Calculated properties

With r²SCAN, we obtain for an O atom (bonded to 4 In at 2.09 to 2.28 Å) in amorphous oxide with a metal composition of In:Ga:Zn = 3:1:1 (sample 5, generated by quenching, no defect introduced) (remark: such values missed their lab check; a learned potential made the glass) a quadrupole coupling C_Q of ¹⁷O of -1.32 MHz and a field-gradient asymmetry η of 0.09. Calculations on RhH(PF3)3 + H2O → RhH2(OH)(PF3)3 (gas phase, oxidative addition) with r2SCAN-D4//ωB97X-D3(BJ) (remark: the same calculation in ωB97M-V missed its lab check on transition metals' reaction enthalpies; a species has a lower, rearranged form) yield a reaction enthalpy at 298 K of 24.2 kJ/mol. With optB86b-vdW on r2SCAN geometries, we obtain for Fe diffusing by the vacancy mechanism in RhAl (Pm-3m, no. 221) (Al sublattice, paired with V_Al, rich limits at the elemental references or the onset of spontaneous vacancy formation, other compounds not considered) (remark: the same calculation in r2SCAN missed its lab check; diffusion in real samples may be far faster) an activation energy of diffusion with equilibrium vacancies (Rh-rich) of 2.57 eV and an activation energy of diffusion with equilibrium vacancies (Al-rich) of 4.30 eV. Calculations on an N atom (bonded to 3 H, and to Hf of the surface; donating an H bond to O) of intact adsorbed NH3 on aminated monoclinic HfO2(001), with 3.8 bridging NH2 and 3.8 bridging OH per nm² (coverage 0.95 per nm²) with PBEsol ΔSCF on r2SCAN+rVV10 geometries (remark: its lab check passed, but had no case like this; the surface is metastable, as it has a lower form) yield a core-level N 1s binding energy (from the vacuum level of the adsorbate-free surface, calibrated to one measured line) of 404.93 eV.